Simulation summary

Compound & Case & Theory & Cl–Al Mayer BO (additional inter-reactant bond) & q_Hirshfeld (first reactant fragment) [e] \\
\hline
the product complex of the gas-phase ligand exchange InCl3 + AlH3 → InHCl2 + AlH2Cl & singlet & ωB97X-D3(BJ) & 0.78 & -0.05 \\